First-principles data

Task: estimate the r2SCAN+rVV10 result for HgSn₂As₂ (P-3m1).
Answer: magnetic moment per atom 0.00 Bohr magnetons per atom

Task: estimate the r2SCAN+rVV10 result for Cu₃AgPO₂ (P1) (remark: the magnetic order is undecided).
Answer: magnetic moment per atom 0.03 Bohr magnetons per atom

Task: estimate the r²SCAN result for Ti4C (C2/m) (remark: the magnetic order is undecided).
Answer: magnetic moment per atom 0.00 Bohr magnetons per atom

Q: What does r²SCAN give for Hf2Fe2Be15 (R-3m)?
A: The magnetic moment per atom is 0.00 Bohr magnetons per atom.

Task: estimate the r2SCAN+rVV10 result for Mn2VS4 (Cmmm).
Answer: magnetic moment per atom 0.00 Bohr magnetons per atom

Q: What does r²SCAN give for MgPtSn₂ (Cmce)?
A: The magnetic moment per atom is 0.00 Bohr magnetons per atom.

Q: What does r²SCAN give for Ti3Nb2Mn5 (I4/m)?
A: The magnetic moment per atom is 0.20 Bohr magnetons per atom.

Q: What does r²SCAN give for MnFe₂Co (I4/mmm)?
A: The magnetic moment per atom is 0.69 Bohr magnetons per atom.

Q: What does r2SCANh give for BaCu₃O₄ (P2/m)?
A: The magnetic moment per atom is 0.00 Bohr magnetons per atom.

Task: estimate the r²SCAN result for TaRuAs (Pnma).
Answer: magnetic moment per atom 0.00 Bohr magnetons per atom

Task: estimate the r²SCAN result for FeRu₄AlB₂ (P-6m2).
Answer: magnetic moment per atom 0.00 Bohr magnetons per atom

Task: estimate the r2SCAN+rVV10 result for BiMg2Se3F (P21/m).
Answer: magnetic moment per atom 0.00 Bohr magnetons per atom

Task: estimate the r2SCAN+U result for Cr₄BO₈ (Pnma) (remark: the magnetic order is undecided).
Answer: magnetic moment per atom 0.85 Bohr magnetons per atom

Q: What does r²SCAN give for Zn₃GeO₅ (P2)?
A: The magnetic moment per atom is 0.00 Bohr magnetons per atom.

Q: What does r2SCAN+rVV10 give for NiRh₄Bi₅ (Cmmm) (remark: the magnetic order is undecided)?
A: The magnetic moment per atom is 0.02 Bohr magnetons per atom.

Q: What does r²SCAN give for Fe₆InSn (P-6m2)?
A: The magnetic moment per atom is 1.96 Bohr magnetons per atom.

Q: What does r2SCAN+rVV10 give for BiNbO₅ (P3₁) (remark: the magnetic order is undecided)?
A: The magnetic moment per atom is 0.05 Bohr magnetons per atom.

Task: estimate the GGA-PBEsol result for Ni₂Pd₆Te (Cmmm) (remark: the magnetic order is undecided).
Answer: magnetic moment per atom 0.25 Bohr magnetons per atom

Task: estimate the r2SCAN+rVV10 result for Y6TiF22 (P-1).
Answer: magnetic moment per atom 0.00 Bohr magnetons per atom

Q: What does r²SCAN give for Nb₅CuB₃ (Pm)?
A: The magnetic moment per atom is 0.00 Bohr magnetons per atom.

Q: What does r²SCAN give for Sr₅CoP₄ (Cmcm)?
A: The magnetic moment per atom is 0.00 Bohr magnetons per atom.

Q: What does r²SCAN give for ScTa₃ (P4/nmm)?
A: The magnetic moment per atom is 0.00 Bohr magnetons per atom.

Task: estimate the r2SCAN+rVV10 result for HgMoSe₂ (R3m).
Answer: magnetic moment per atom 0.00 Bohr magnetons per atom

Q: What does r2SCAN+rVV10 give for Mg₃BiAs₂P (Pmmm)?
A: The magnetic moment per atom is 0.00 Bohr magnetons per atom.

Task: estimate the r2SCAN+rVV10 result for CaCdO₂ (R-3m).
Answer: magnetic moment per atom 0.00 Bohr magnetons per atom

Q: What does HSE give for Cs₃CoFe₃O₈ (P1)?
A: The magnetic moment per atom is 0.00 Bohr magnetons per atom.

Task: estimate the r²SCAN result for Sr3Mo2Al3 (Pm) (remark: the magnetic order is undecided).
Answer: magnetic moment per atom 0.01 Bohr magnetons per atom

Q: What does r²SCAN give for YCu₃Ge₂ (P-3m1)?
A: The magnetic moment per atom is 0.00 Bohr magnetons per atom.

Task: estimate the r2SCAN+rVV10 result for CTeO₅ (P-1).
Answer: magnetic moment per atom 0.00 Bohr magnetons per atom

Task: estimate the r2SCAN+U result for Na3CrF5 (Cm).
Answer: magnetic moment per atom 0.00 Bohr magnetons per atom

Task: estimate the r²SCAN result for Y₅C (P6₃/mmc) (remark: the magnetic order is undecided).
Answer: magnetic moment per atom 0.08 Bohr magnetons per atom

Q: What does r2SCAN+rVV10 give for Na4MgWO6 (P-1)?
A: The magnetic moment per atom is 0.00 Bohr magnetons per atom.